InGaZnO4 (R3m) with B on 11.1% of the Zn sites (1.4×10²¹ cm⁻³), crystal with Ga and Zn in separate layers, periodic array of neutral dopants, at the undoped r2SCAN lattice, site symmetry m, no spin-orbit coupling by TASK on r2SCAN geometries (remark: the same calculation in HSE06 missed its lab check; another form is close in energy, and other methods may prefer it) → Fermi energy referenced to the VBM 3.877 eV, optical band gap widening 1.221 eV, m*<sub>opt</sub> (electrons) 0.484 m_0, unscreened plasma energy ħω_p 1.97 eV
MgZnO<sub>2</sub> (Pmc2₁) containing 6.6×10²⁰ cm⁻³ H dopants on O sites (H occupancy of 1.56% of the O sites), ordered alloy, periodic array of neutral dopants, site beside 2 Mg and 2 Zn, at the undoped r2SCAN lattice, site symmetry m, no spin-orbit coupling by LAK on r2SCAN geometries (remark: the same calculation in HSE06 missed its lab check; another form is close in energy, and other methods may prefer it; the Fermi level is uncertain) → Fermi energy referenced to the VBM 3.576 eV, optical band gap widening 0.727 eV